Simulation summary

## Ti2PtAl3 [Cmmm], (010) surface, 12.0 Å film
HSE results
vacuum work function: 4.12 eV

## Sr2GdNbO6 [P21/c], Y substituting for Sr, 12.5% Y
HISS results
remark: doubtful: the cells may be in different spin or electronic states, so their differences needn't come from the stated change
calculated largest Eg near the Fermi energy: 4.471 eV

## LiGaMn2O6 [R3]
LDA results
calculated largest Eg near the Fermi energy: 0.703 eV
calculated ε(lowest unoccupied) − ε(highest occupied): 0.703 eV

## CaMgO2, slab model of the (010) surface, ≈9 Å thick, Mg → Cu substitution at the outermost Mg sites
r²SCAN results
largest local magnetic moment (spin contribution): 0.615 μB